First-principles data

With rSCAN, we obtain for RuPt3 (space group Pm-3m) (remark: doubtful: it includes the strain energy of another functional's geometry) an enthalpy of formation of 0.08 eV per atom.